First-principles data

## Zr₂GaC [R3m]
HSE06 results
calculated band gap: 0.00 eV

## PtTeS [P3m1]
HSE06+D3(BJ) results
calculated band gap: 0.00 eV

## MnCoFe₂ [P4/mmm], superlattice with a 1 + 1 repeat
PBEsol results
calculated band gap: 0.00 eV

## rock-salt ZnO [Fm-3m]
PBEsol0 results
calculated band gap: 3.45 eV
experimental value: ZnO (P63mc): band gap 3.2 eV (bulk)

## BaAg₂Sb₂ [I4/mmm]
HSE12s results
calculated band gap: 0.00 eV

## Ti₆AlSn [P-6m2], superlattice with a 1 + 1 repeat
HSE06 results
calculated band gap: 0.00 eV

## β-cristobalite-type GeO2 [I-42d]
r²SCAN results
calculated band gap: 4.45 eV
experimental value: GeO2 (rutile, P42/mnm): band gap 4.6 eV

## BaSrO₄ [C2/m], superlattice with a 1 + 1 repeat
HSE06 results
remark: doubtful: the cells may differ in a second way, such as a distortion that only some of them made, so their differences needn't come from the stated change
calculated band gap: 4.08 eV

## In₂H₂SeS [P1], superlattice with a 1 + 1 repeat
rev-vdW-DF2 results
calculated band gap: 1.40 eV

## BaCaO₄ [Cmme], superlattice with a 2 + 2 repeat
B1WC results
calculated band gap: 3.82 eV

## NpAlGa [P6/mmm], superlattice with a 2 + 2 repeat
HSE06 results
calculated band gap: 0.00 eV

## Fe₄RbKSe₄ [P4/mmm], superlattice with a 1 + 1 repeat
HSE06 results
calculated band gap: 0.00 eV